| Formula | Symmetry | System | Functional | Remark | Result |
|---|---|---|---|---|---|
| BaO | P63/mmc | (10-10) surface, 7.8 Å film | r2SCAN meta-GGA | - | γ_surf 0.48 J/m^2 |
| tetragonal Al5As4Bi | I-4, tetragonal | - | PET-OMat-S+D3(BJ) (machine-learned potential) | - | V/N 24.4 Å³/atom |
| A15 Mo3Ir | - | Ga incorporated on the Mo sublattice (GaMo), 1 out of 24 | optPBE-vdW | - | ΔE_sub 0.02 eV |
| La4Ti2Zn2Bi3AsO4 | Fmm2 | - | r2SCAN+D3(BJ) | doubtful: it includes the strain energy of another functional's geometry | mixing energy relative to La2TiZnAs2O2 and La2TiZnBi2O2 in the P-4m2 structure 8.428 meV atom⁻¹ |